At the r²SCAN level, a Zn atom (bonded to 3 O; 3.17 Å from the defect) at an O vacancy holding one H (charge +1; as H on metal; the missing O was bonded to 1 In, 1 Ga and 1 Zn; nearest metals Ga at 1.8 Å, Zn at 1.9 Å, In at 2.2 Å, Zn at 3.2 Å and Ga at 3.2 Å) in amorphous InGaZnO4 (cooled at 270 K/ps) (remark: not checked against measurements; a learned potential made the glass; without the cell's charged background, about 0.2 eV higher per unit of positive charge; with the core hole its sign may differ) shows an initial-state Zn 1s binding-energy shift (relative to its element's mean in the defect-free film) of 0.39 eV and an initial-state Zn 1s binding-energy shift (relative to the same atom without the defect) of 0.23 eV.